compound, space group, case, theory, remark, result
monoclinic As2Se3, -, "carbon incorporated on the selenium sublattice, on the 4e site with 2 As neighbours at a mean 2.41 Å", r2SCAN+rVV10, -, QTAIM charge of the C atom with the defect in the +2 charge state -0.83 e
zinc-blende ZnS, F-43m, C on S's site, r2SCAN meta-GGA, this charge state isn't settled, QTAIM charge of the C atom with the defect in the +4 charge state -0.54 e; QTAIM charge of the C atom with the defect in the +3 charge state -0.52 e; QTAIM charge of the C atom with the defect in the +2 charge state -0.70 e; QTAIM charge of the C atom with the defect in the 0 charge state -1.03 e; QTAIM charge of the C atom with the defect in the -1 charge state -1.23 e; QTAIM charge of the C atom with the defect in the -2 charge state -1.40 e